Computed values

[LAK on r²SCAN geometries] amorphous InGaZnO4 of low density (4.75 g/cm³), Zn atom (bonded to 4 O; 2.61 Å from the defect) at interstitial H (charge -1; as a hydroxyl; nearest metals Zn at 2.6 Å, Zn at 2.6 Å, In at 2.7 Å, Ga at 2.8 Å and Ga at 3.1 Å) (remark: such values missed their lab check; a learned potential made the glass; metals trap two of the electrons, and in HSE06 such forms are almost never as stable as charge +1): quadrupole coupling C_Q of ⁶⁷Zn = 30.1 MHz